Calculated properties

With transition-state theory on rev-vdW-DF2//r²SCAN+rVV10, we obtain for the reaction HfCl4 → HfCl3* + Cl* at a full inhibitor layer of CF3COOH (bound by CF3COOH → C2O2F3* + ½ H2; 6.3 per nm²) on bare Ru(0001) surface (1.57 nm² cell, gas at 10 Pa) (remark: not checked against measurements; the inhibitors move aside, over an unknown barrier; with estimated vibrations) a decadic logarithm of the rate coefficient in s⁻¹ for reaction out of the adsorbed state at 250 °C of -12.7.